DFT-r2SCAN predicts that Tm$_{2}$OS$_{2}$ (space group P2$_{1}$/c) (T = 300 K) has an intragrain lattice thermal conductivity along a for a grain size of 100 nm of 2.2 W/(m·K), an intragrain lattice thermal conductivity along b for a grain size of 100 nm of 2.8 W/(m·K) and an intragranular κ$_{lat}$ along the c axis (grain size 100 nm) of 2.6 W/(m·K).
DFT-r2SCAN predicts that RbAsO$_{2}$ (rubidium metaarsenite) (space group Pbcm) has a static dielectric constant of 6.5.
r2SCAN and r2SCAN+rVV10 gives Ba(AsF6)2 (space group P1) (remark: signs depend on the cell's orientation) a Pockels coefficient r$_{33}$ of -0.03 pm/V, a Pockels coefficient r$_{11}$ of -0.03 pm/V, a Pockels coefficient r$_{53}$ of 0.03 pm/V, a Pockels coefficient r$_{62}$ of 0.03 pm/V, a Pockels coefficient r$_{51}$ of 0.01 pm/V and a Pockels coefficient r$_{42}$ of 0.01 pm/V.
HSE06+SOC gives electrons in the conduction band of Pt$_{5}$TlAs (space group P4/mmm) a (S²σ/τ)_max at T = 300 K of 0.32 ×10¹⁰ W/(m K² s), a (S²σ/τ)_max at T = 600 K of 2.3 ×10¹⁰ W/(m K² s) and a (S²σ/τ)_max at T = 900 K of 6.1 ×10¹⁰ W/(m K² s).
HSE06+SOC predicts that Ca$_{3}$InP$_{3}$ (space group Pnma) has an undoped Seebeck coefficient at 900 K in the density-of-states scattering model of -676 μV/K.
r2SCAN+rVV10 gives CrSbSe3 (space group P21/m) (at 300 K) a median phonon group velocity (heat-carrying modes, κ$_{max}$ direction) of 1.6 km/s and a median lifetime of heat-carrying phonons along the direction of highest thermal conductivity of 22 ps.
HSE06+SOC predicts that L12 scandium trialuminide has an undoped Seebeck coefficient at 300 K in the density-of-states scattering model of -2 μV/K, an undoped Seebeck coefficient at 600 K in the density-of-states scattering model of -1 μV/K and an undoped Seebeck coefficient at 900 K in the density-of-states scattering model of 0 μV/K.
HSE06+SOC gives holes in AgMgInSe3 (space group Cm) a thermoelectric power (TEP) at 900 K with doping of 1e+18 per cubic centimetre of 677 μV/K, a thermoelectric power (TEP) at 900 K with doping of 1e+19 per cubic centimetre of 483 μV/K, a thermoelectric power (TEP) at 900 K with doping of 1e+20 per cubic centimetre of 285 μV/K and a thermoelectric power (TEP) at 900 K with doping of 1e+21 per cubic centimetre of 99 μV/K.
r2SCAN+U+rVV10 gives K4MnBr6 (space group R-3c) (at 300 K) an intragrain lattice thermal conductivity along a for a grain size of 100 nm of 0.41 W/(m·K), an intragrain lattice thermal conductivity along b for a grain size of 100 nm of 0.41 W/(m·K) and an intragranular κ$_{lat}$ along the c axis (grain size 100 nm) of 0.58 W/(m·K).
HSE06+SOC predicts that electrons in the conduction band of K$_{2}$C$_{2}$O$_{4}$·H$_{2}$O (space group C2/c) (remark: The electrons are so heavy that they may hop rather than move in bands, which the calculation assumes) has a thermoelectric power (TEP) at 900 K with doping of 1e+18 per cubic centimetre of -790 μV/K, a thermoelectric power (TEP) at 900 K with doping of 1e+19 per cubic centimetre of -592 μV/K, a thermoelectric power (TEP) at 900 K with doping of 1e+20 per cubic centimetre of -392 μV/K and a thermoelectric power (TEP) at 900 K with doping of 1e+21 per cubic centimetre of -189 μV/K.
DFT-r2SCAN predicts that MgVO(AsO$_{4}$) (space group P2$_{1}$2$_{1}$2$_{1}$) has a phonon free energy at 50 K of 75 meV atom⁻¹, a phonon free energy at 100 K of 74 meV atom⁻¹, a phonon free energy at 200 K of 66 meV atom⁻¹, a phonon free energy at 298 K of 51 meV atom⁻¹, a phonon free energy at 600 K of -30 meV atom⁻¹ and a phonon free energy at 1000 K of -190 meV atom⁻¹.
r2SCAN+rVV10 predicts that KSnAs (space group P6$_{3}$mc) (T = 300 K) has a phonon frequency below which 50% of the heat is carried for a grain size of 100 nm of 51 cm⁻¹ and a phonon frequency below which 90% of the heat is carried for a grain size of 100 nm of 104 cm⁻¹.
DFT-r2SCAN gives BaBPO5 (space group P3221) a square of the largest thickness-shear coupling factor k of 0.8 %, a largest effective transverse piezoelectric coefficient of a clamped film of 0.26 C m⁻² and a maximum thin-film energy harvesting figure of merit of 1.0 GPa.
DFT-r2SCAN predicts that Zn$_{2}$TeS (space group Cm) (remark: signs depend on the cell's orientation) has a Pockels coefficient r$_{11}$ of -2.76 pm/V, a Pockels coefficient r$_{23}$ of 2.25 pm/V, a Pockels coefficient r$_{42}$ of 2.20 pm/V, a Pockels coefficient r$_{53}$ of 1.54 pm/V, a Pockels coefficient r$_{31}$ of 1.49 pm/V and a Pockels coefficient r$_{51}$ of -1.18 pm/V.
DFT-r2SCAN predicts that Zr2Pd2AlBi (space group No. 122) has an ion-clamped dielectric constant of 20.2, a lattice contribution to the static dielectric constant of 4.39, an index of refraction of 4.50, a linear birefringence of 0.033, a R (below E$_{g}$) of 0.405 and an electronic polarizability of 26.3 Å³ per formula unit.
r2SCAN+SOC gives holes in the valence band of Sr$_{2}$IrTaO$_{6}$ (space group C2/m) a thermoelectric power (TEP) at 600 K with doping of 1e+18 per cubic centimetre of 809 μV/K, a thermoelectric power (TEP) at 600 K with doping of 1e+19 per cubic centimetre of 611 μV/K, a thermoelectric power (TEP) at 600 K with doping of 1e+20 per cubic centimetre of 413 μV/K and a thermoelectric power (TEP) at 600 K with doping of 1e+21 per cubic centimetre of 217 μV/K.
r2SCAN+rVV10 gives BaCaMgP$_{2}$ (space group Cmc2$_{1}$) (T = 600 K) an intragrain lattice thermal conductivity along a for a grain size of 100 nm of 1.6 W/(m·K), an intragrain lattice thermal conductivity along b for a grain size of 100 nm of 0.81 W/(m·K) and an intragranular κ$_{lat}$ along the c axis (grain size 100 nm) of 1.1 W/(m·K).
r2SCAN+SOC gives holes in the valence band of GaSnSbO$_{6}$ (space group P-31c) (remark: The holes are so heavy that they may hop rather than move in bands, which the calculation assumes) a thermoelectric power (TEP) at 900 K with doping of 1e+18 per cubic centimetre of 940 μV/K, a thermoelectric power (TEP) at 900 K with doping of 1e+19 per cubic centimetre of 742 μV/K, a thermoelectric power (TEP) at 900 K with doping of 1e+20 per cubic centimetre of 543 μV/K and a thermoelectric power (TEP) at 900 K with doping of 1e+21 per cubic centimetre of 344 μV/K.
DFT-r2SCAN predicts that BaAg (space group Pnma) has a plasma frequency along the a axis of 2.4 eV, a plasma frequency along the b axis of 2.9 eV and a Drude plasma energy ħω_p in the c direction of 2.5 eV.
r2SCAN+rVV10 predicts that Mo$_{2}$SeS$_{3}$ (space group P3m1) has a phonon free energy at 50 K of 50 meV atom⁻¹, a phonon free energy at 100 K of 49 meV atom⁻¹, a phonon free energy at 200 K of 38 meV atom⁻¹, a phonon free energy at 298 K of 19 meV atom⁻¹, a phonon free energy at 600 K of -79 meV atom⁻¹ and a phonon free energy at 1000 K of -267 meV atom⁻¹.
r2SCAN+U predicts that Fe$_{3}$TiO$_{6}$ (space group P1) has a root-mean-square displacement of Fe along one axis at 298 K of 0.070 Å, a root-mean-square displacement of Ti along one axis at 298 K of 0.065 Å and a root-mean-square displacement of O along one axis at 298 K of 0.073 Å.
DFT-r2SCAN gives AgMg$_{2}$GaS$_{4}$ (space group I-42m) (T = 600 K) a median mean free path of heat carriers of 15 nm, a median speed of heat-carrying phonons of 2.2 km/s and a median lifetime of heat-carrying phonons of 6.4 ps.
DFT-r2SCAN gives Gd2ZnTiO6 (space group P21/c) (at 300 K) a third-order force as a percentage of the second-order force for classical thermal displacements of 15, a percent 4-phonon contribution to τ⁻¹ of heat-carrying phonons of 8 and a coherences' conductivity κ$_{C}$ as a percentage of total lattice thermal conductivity of 14.
r2SCAN+rVV10 predicts that Sr$_{2}$Bi$_{2}$Se$_{5}$ (space group P-3m1) (remark: without LO-TO splitting) has a highest phonon wavenumber at q = 0 (without LO–TO splitting) of 195 cm⁻¹.